compound & symmetry & theory & arithmetic mean of the Voigt and Reuss shear moduli [GPa] & Hill-averaged Young's modulus [GPa] & stiffness matrix element C11 [GPa] & stiffness matrix element C12 [GPa] & stiffness matrix element C44 [GPa] & Poisson's ratio (Hill) \\
\hline
BaSrPt & F-43m & SevenNet-l3i5+D3(BJ) (machine-learned potential) & 9.98 & 27.12 & 62.22 & 16.87 & 5.34 & 0.359 \\